DFT results

At the PET-MAD, by classical dynamics level, TaCo$_{3}$B$_{2}$ (R-3m) (element: Co, temperature: 1200, vacancies: 2) (remark: an upper limit) shows a log10 of Co's tracer diffusion coefficient (or its upper limit) at 1200 K with 2% of its sites empty, in dynamics under a universal potential of -7.80 cm²/s.